Calculated properties

| formula | symmetry | functional | permittivity at 633 nm (ε1) | permittivity at 633 nm (ε2) |
|---|---|---|---|---|
| cubic Al2Ni6Dy3 | Im-3m, #229 | r²SCAN | -15 | 33 |
| BaCaAu4 | P6/mmm | r²SCAN | -1.1 | 13 |
| orthorhombic SnPd4Te | Cmcm, #63 | r²SCAN | -6.4 | 16 |
| cubic NiFe7 | Im-3m, #229 | r²SCAN | -3.7 | 19 |
| rhombohedral AlZn2Au4Cu | R-3m, #166 | r²SCAN | -12 | 14 |
| C14 Mg2Y | P6_3/mmc, #194 | r²SCAN | -3.1 | 9.1 |
| Pd15Sn4Bi | P4/mmm | r²SCAN | -9.7 | 34 |
| CaAuSi | P63/mmc | r²SCAN | -7.4 | 9.6 |
| tetragonal InPt5P | P4/mmm, #123 | r²SCAN | 1.6 | 28 |
| orthorhombic V3CP | Pnma, #62 | r²SCAN | -0.77 | 23 |
| tetragonal Rh4Mg3Ge | I4/mmm, #139 | r²SCAN | -1.7 | 18 |
| orthorhombic NiFe3 | Immm, #71 | r²SCAN | -5.3 | 16 |